Simulation summary

[r2SCAN+rVV10] a single C adatom on monolayer h-BN: nearest-neighbor B distance at the saddle point of the minimum-barrier hop = 1.53 Å, transition-state height above the clean surface's topmost atom, for the lowest-barrier hop = 1.63 Å, Bader charge in the transition state (TS) of the easiest hop = -0.49 e, abs(μ_spin) on the adatom (Hirshfeld, easiest-hop saddle) = 0.00 μ_B